First-principles data

Formula & Space group & Functional & Result \\
\hline
Ba2CaBi2 & Cmc21 & r2SCAN+rVV10 & average volume per atom 43.4 Å^3/atom \\
RhCr₃CoO₁₂ & No. 2 & r2SCAN+U & shear modulus G 26 GPa; Young modulus 61 GPa \\